First-principles data

Bi2RuFeO6 (R3), -4.5% biaxial strain in the (0001) plane, other dimensions held by GGA-PBE => largest local spin magnetic moment μ_spin 3.569 Bohr magnetons, E_strained − E_unstrained 64.34 meV/atom, mean biaxial stress (tension positive) -19.43 GPa